{"formula": "Al1 O6 Sc1 Te1", "sg": "P312", "xc": "DFT (r2SCAN)", "volumetric mass density [g cm⁻³]": 5.04, "decomposition energy (negative if stable) [meV atom⁻¹]": 24, "cohesive energy E_c [eV per atom]": 5.51}
{"formula": "Ruddlesden–Popper Na2La2Ti3O10", "xc": "DFT (r2SCAN)", "volumetric mass density [g cm⁻³]": 4.94, "decomposition energy (negative if stable) [meV atom⁻¹]": 3, "cohesive energy E_c [eV per atom]": 6.38}
{"formula": "FeSi-type RhSi", "measured": "density = 8.5 g/cm³ (B20, X-ray density)", "xc": "DFT (r2SCAN)", "volumetric mass density [g cm⁻³]": 8.48, "decomposition energy (negative if stable) [meV atom⁻¹]": 39, "cohesive energy E_c [eV per atom]": 5.86, "D(E_F) [per eV per atom]": 0.12}
{"formula": "C2 Ru2 Sr1", "sg": "Fddd", "xc": "DFT (r2SCAN)", "volumetric mass density [g cm⁻³]": 7.42, "cohesive energy E_c [eV per atom]": 5.99, "D(E_F) [per eV per atom]": 0.176}
{"formula": "F1 O1 Y1", "sg": "P21/c", "measured": "F1 O1 Y1 (rhombohedral, R-3m): density = 5.23 g/cm³ (powder, X-ray density, X-ray diffraction)", "xc": "r2SCAN+D4", "volumetric mass density [g cm⁻³]": 4.87, "decomposition energy (negative if stable) [meV atom⁻¹]": 11}
{"formula": "ordered spinel NiMn3O8", "xc": "r2SCAN+U", "volumetric mass density [g cm⁻³]": 4.55, "decomposition energy (negative if stable) [meV atom⁻¹]": 120}
{"formula": "Ag1 Pb2 Se6", "sg": "I4/mcm", "xc": "r2SCAN+rVV10", "volumetric mass density [g cm⁻³]": 7.36, "decomposition energy (negative if stable) [meV atom⁻¹]": 75, "cohesive energy E_c [eV per atom]": 3.09, "D(E_F) [per eV per atom]": 0.55}
{"formula": "Li1 Mg1 Pd1 Sb1", "sg": "F-43m", "xc": "r2SCAN+rVV10", "volumetric mass density [g cm⁻³]": 6.14, "cohesive energy E_c [eV per atom]": 3.14, "D(E_F) [per eV per atom]": 0.30}
{"formula": "Ge1 S2", "sg": "P42/nmc", "measured": "Ge1 S2 (phase not stated): density = 2.942 g/cm³, cohesive energy = 3.63 eV per atom (heats of formation)", "xc": "r2SCAN+rVV10", "volumetric mass density [g cm⁻³]": 3.41, "decomposition energy (negative if stable) [meV atom⁻¹]": 26, "cohesive energy E_c [eV per atom]": 3.78}
{"formula": "Fe1 Hf1 Sb1", "sg": "F-43m", "xc": "DFT (PBE)", "volumetric mass density [g cm⁻³]": 10.26, "decomposition energy (negative if stable) [meV atom⁻¹]": 10, "cohesive energy E_c [eV per atom]": 5.04, "D(E_F) [per eV per atom]": 0.82}
{"formula": "Pt2 Zn1", "sg": "I4/mmm", "xc": "DFT (PBE)", "volumetric mass density [g cm⁻³]": 16.89, "decomposition energy (negative if stable) [meV atom⁻¹]": 18, "cohesive energy E_c [eV per atom]": 4.44, "D(E_F) [per eV per atom]": 0.41}
{"formula": "Sm2YbCF4", "sg": "R-3m", "xc": "DFT (r2SCAN)", "volumetric mass density [g cm⁻³]": 7.62, "decomposition energy (negative if stable) [meV atom⁻¹]": -15, "D(E_F) [per eV per atom]": 0.66}